Simulation summary

| Crystal | Symmetry | System | Method | Remark | Result | experimental value |
|---|---|---|---|---|---|---|
| Ti$_{2}$Ge$_{3}$(150) surface | Cmce | - | r2SCAN | - | surface energy σ 1.35 J/m² | - |
| CuAl2-type iron hemiboride(321) surface | - | - | r2SCAN | - | surface energy σ 2.89 J/m² | - |
| full-Heusler Co$_{2}$MnSi | - | - | r2SCAN | - | largest local moment 3.08 Bohr magnetons; saturation magnetization 1.339 T; magnitude of the spin polarization at the Fermi level 100 %; energetic preference for ferromagnetism over the lowest-lying alternative ordering 182 meV per magnetic atom | ordered moment 3.57 μB (Heusler, for Mn), saturation magnetisation 1.256 T (L21) |
| Ni$_{4}$Sb | I4/m | - | PBEsol+DMFT at 600 K with a fixed double counting | - | magnetic-ion contribution to the states at the poorer edge of the DMFT gap (0 if there is no gap or a wide band sets it) 0.00 % | - |
| Ti3S | Cmcm | - | the RPA on formation and cohesion (on r²SCAN's orbitals) | from hcp Ti | compound formation energy from RPA total energies -0.85 eV per atom | - |
| ZrNF (zirconium nitride fluoride) | R$\bar{3}$m | (0001) surface plane | r2SCAN | - | surface energy σ 0.03 J/m² | - |
| Ti$_{2}$NbSi(041) surface | Cmcm | - | r2SCAN | - | work function 3.87 eV | - |
| Mg$_{2}$Cd$_{2}$Te$_{3}$Se | Cm | - | r²SCAN+rVV10 | - | compression modulus 43 GPa | - |